{"compound": "Sc2Pt2Zn", "space_group": "C2/m", "method": "AM05", "calculated band gap [eV]": 0.0}
{"compound": "cubic F2Sr", "method": "DSH", "calculated band gap [eV]": 12.6}
{"compound": "AlAsSSi", "space_group": "P3m1", "method": "HSE06+D3(BJ)", "calculated band gap [eV]": 1.4}
{"compound": "CoRuScZr", "space_group": "F-43m", "system": "lattice parameters set to ScZrRuIr values", "method": "DFT-HSE06", "net magnetic moment [μB per atom]": 0.2}
{"compound": "ZnHfO3", "space_group": "R3c", "system": "+0.75% uniaxial strain along [1-100]", "method": "CHGNet 0.3.0 (machine-learned potential)", "energy relative to the unstrained cell [meV/atom]": 0.370, "uniaxial stress, positive in tension [GPa]": 1.340}
{"compound": "SrNbO3", "space_group": "P4/mbm", "method": "DFT-HSE06", "remark": "doubtful: it includes the strain energy of another functional's geometry", "formation energy [eV per atom]": -2.9}
{"compound": "GeO8SiSr4", "space_group": "F222", "system": "[100], [001] shear strain component = +1.5%", "method": "DFT-PBEsol", "lowest optical phonon at the zone centre (negative if imaginary) [cm⁻¹]": 69.75}
{"compound": "Al2GaIn3N6", "space_group": "P3m1", "system": "(0001) plane strained biaxially by -2.4%", "method": "DFT-PBEsol", "volume [Å³ per atom]": 13}
{"compound": "MgRh5", "space_group": "R32", "method": "r2SCAN+SOC", "density of states within about 0.2 eV of the Fermi level [states/eV per atom]": 1.378}
{"compound": "HfO2Sc", "space_group": "P63/mmc", "method": "r2SCAN+rVV10", "volume [Å³ per atom]": 11}
{"compound": "BaO6SrTaTl", "space_group": "F-43m", "method": "HSEsol", "calculated band gap [eV]": 4.4}
{"compound": "Pb3SnTe4", "space_group": "Pm-3m", "method": "rVV10+SOC", "shear modulus (Hill average) [GPa]": 22.42, "Young's modulus (Hill average) [GPa]": 56.63, "highest zone-centre vibration of the computed cell [cm⁻¹]": 78.63, "energy of mixing from PbTe and SnTe in the Fm-3m structure [meV/atom]": 1.252, "Poisson's ratio (Hill average)": 0.263, "longitudinal speed of sound in a polycrystal [km/s]": 3.077}
{"compound": "Mg3O4Zn", "space_group": "Cmmm", "system": "(001) plane strained biaxially by -2%", "method": "DFT-PBEsol", "lowest optical phonon at the zone centre (negative if imaginary) [cm⁻¹]": 163.5, "mean lattice thermal conductivity at 300 K [W/(m K)]": 23.00, "mean lattice thermal conductivity at 300 K with a single isotope of each element [W/(m K)]": 24.07}
{"compound": "Au2CuNiSn2", "space_group": "Immm", "system": "+1.5% uniaxial deformation along [001]", "method": "WC", "density of states within about 0.2 eV of the Fermi level [states/eV per atom]": 0.432}
{"compound": "YAl2", "space_group": "P6/mmm", "method": "DFT (LDA)", "remark": "without LO-TO splitting", "highest zone-center phonon frequency [cm⁻¹]": 367}
{"compound": "Ti6As", "space_group": "P-31m", "method": "DFT-HSE06", "remark": "without LO-TO splitting", "highest zone-center phonon frequency [cm⁻¹]": 363}
{"compound": "CsK2O8P2Sc", "space_group": "P-3m1", "method": "DFT-HSE06", "formation energy [eV per atom]": -2.7}
{"compound": "MgYCu2Ga2", "space_group": "P-3m1", "method": "DFT-PBEsol", "volume [Å³ per atom]": 17}
{"compound": "GeSiSn2", "space_group": "Pmm2", "method": "SevenNet-0 (machine-learned potential)", "remark": "doubtful: it relaxed to a cell whose proportions differ from the given one's by over 8%", "shear modulus (Hill average) [GPa]": 13.20, "Young's modulus (Hill average) [GPa]": 36.25, "Poisson's ratio (Hill average)": 0.373, "Vickers hardness (empirical estimate) [GPa]": 1.993, "longitudinal speed of sound in a polycrystal [km/s]": 3.626, "transverse speed of sound in a polycrystal [km/s]": 1.631}
{"compound": "Al2GeO5", "space_group": "Cmcm", "method": "r2SCAN+D3(BJ)", "static dielectric constant": 11}
{"compound": "BrCl3S2Sr4", "space_group": "Cm", "method": "DFT-r2SCAN", "calculated band gap [eV]": 4.2}
{"compound": "tau-AlMn", "system": "-0.5% uniaxial deformation along [100]", "method": "DFT-PBEsol", "remark": "without LO-TO splitting", "highest zone-center phonon frequency [cm⁻¹]": 344}
{"compound": "CaSb2ZrO6", "space_group": "R3", "method": "DFT-PBEsol", "volume [Å³ per atom]": 16}
{"compound": "AgAuCl4Zn", "space_group": "I-4", "method": "DFT-r2SCAN", "volume [Å³ per atom]": 27}
{"compound": "InPtRhSc", "space_group": "I-4m2", "method": "vdW-DF-cx", "density of states within about 0.2 eV of the Fermi level [states/eV per atom]": 0.302, "mean Fermi velocity [10⁵ m/s]": 6.740}
{"compound": "CoCu2In", "space_group": "P4/mmm", "system": "lattice parameters set to PdCu2In values", "method": "HSEsol", "density of states within about 0.2 eV of the Fermi level [states/eV per atom]": 0.256, "spin polarisation near the Fermi level [%]": -9.73, "largest spin moment on one atom [μB]": 2.046}
{"compound": "F3Na", "space_group": "R-3m", "method": "DFT-PBEsol", "remark": "without LO-TO splitting", "highest zone-center phonon frequency [cm⁻¹]": 485}
{"compound": "CuGe2NZr", "space_group": "P4/mmm", "method": "DFT-HSE06", "formation energy [eV per atom]": 0.1}
{"compound": "HfIr2Sc2", "space_group": "P-3m1", "system": "+0.75% uniaxial deformation along [11-20]", "method": "DFT-PBEsol", "density of states within about 0.2 eV of the Fermi level [states/eV per atom]": 0.588, "energy relative to the unstrained cell [meV/atom]": 0.500, "uniaxial stress, positive in tension [GPa]": 1.090}
{"compound": "MgCdHg2S4", "space_group": "Cm", "method": "DFT-HSE06", "calculated band gap [eV]": 1.4}
{"compound": "InSbSn", "space_group": "P63mc", "system": "-2.4% uniaxial deformation along [0001]", "method": "DFT-PBEsol", "remark": "doubtful", "density of states within about 0.2 eV of the Fermi level [states/eV per atom]": 0.402}
{"compound": "KLi2S2SbSe2", "space_group": "Fmm2", "method": "DFT-PBEsol", "hole mass (harmonic mean over directions) [m_e]": 1.340, "shear modulus (Hill average) [GPa]": 12.40, "Young's modulus (Hill average) [GPa]": 31.76, "highest zone-centre vibration of the computed cell [cm⁻¹]": 365.8, "energy of mixing from KLi2SbSe4 and KLi2SbS4 in the I-42m structure [meV/atom]": 5.068, "Poisson's ratio (Hill average)": 0.281}